Computed values

With rev-vdW-DF2, we obtain for an ordered monolayer of the amine C18H39N (R-NH2 → RNH2*, R = octadecyl) on bare Cu(100) (3.94 molecules per nm², 1 per cell) (remark: this kind of calculation missed its lab check; such tilts were far too large) a tail-group tilt (from surface normal) of 48 degrees.